Crystal, Space group, Functional, Result
CoIr3, I4/mmm, DFT (r2SCAN), weighted surface energy of the Wulff shape 2.54 J/m^2; equilibrium crystal shape (ECS) flatness 1; elongation of the Wulff shape 1.01; equilibrium crystal shape (ECS) sphericity Ψ 0.92; 5 nm particle formation energy 0.284 eV/atom
RuOF2, P6/mmm, DFT (r2SCAN), weighted surface energy of the Wulff shape 0.43 J/m^2; fractional area of the dominant set of symmetry-equivalent faces on the Wulff polyhedron 76 %; equilibrium crystal shape (ECS) flatness 1; elongation of the Wulff shape 2.17; equilibrium crystal shape (ECS) sphericity Ψ 0.85; 5 nm particle formation energy -1.545 eV/atom
NiOs9Cu6Zn2H2, P3m1, DFT (r2SCAN), weighted surface energy of the Wulff shape 0.69 J/m^2; fractional area of the dominant set of symmetry-equivalent faces on the Wulff polyhedron 81 %; equilibrium crystal shape (ECS) flatness 7.64; elongation of the Wulff shape 1; equilibrium crystal shape (ECS) sphericity Ψ 0.50; 5 nm particle formation energy 0.176 eV/atom
Mn2SiB2, Cmmm, DFT (r2SCAN), weighted surface energy of the Wulff shape 1.53 J/m^2; fractional area of the dominant set of symmetry-equivalent faces on the Wulff polyhedron 56 %; equilibrium crystal shape (ECS) flatness 1.1; elongation of the Wulff shape 1.11; 5 nm particle formation energy -0.180 eV/atom
K3CaY3Sc6Ni6Bi8Se3, P3m1, r²SCAN+rVV10, weighted surface energy of the Wulff shape 0.47 J/m^2; fractional area of the dominant set of symmetry-equivalent faces on the Wulff polyhedron 70 %; equilibrium crystal shape (ECS) flatness 4.2; elongation of the Wulff shape 1; equilibrium crystal shape (ECS) sphericity Ψ 0.65; 5 nm particle formation energy -0.832 eV/atom
LiCa6Nb16O32, P2, DFT (r2SCAN), weighted surface energy of the Wulff shape 0.54 J/m^2; fractional area of the dominant set of symmetry-equivalent faces on the Wulff polyhedron 77 %; equilibrium crystal shape (ECS) flatness 6.08; elongation of the Wulff shape 1.03; equilibrium crystal shape (ECS) sphericity Ψ 0.55; 5 nm particle formation energy -2.728 eV/atom
spinel Li2MgTi3O8, -, DFT (PBEsol), weighted surface energy of the Wulff shape 1.00 J/m^2; fractional area of the dominant set of symmetry-equivalent faces on the Wulff polyhedron 82 %; equilibrium crystal shape (ECS) flatness 1; elongation of the Wulff shape 1; equilibrium crystal shape (ECS) sphericity Ψ 0.95; 5 nm particle formation energy -2.822 eV/atom
Sc24Mg8B32F3, P3m1, DFT (r2SCAN), weighted surface energy of the Wulff shape 0.67 J/m^2; fractional area of the dominant set of symmetry-equivalent faces on the Wulff polyhedron 74 %; equilibrium crystal shape (ECS) flatness 6.78; elongation of the Wulff shape 1; equilibrium crystal shape (ECS) sphericity Ψ 0.55; 5 nm particle formation energy -0.751 eV/atom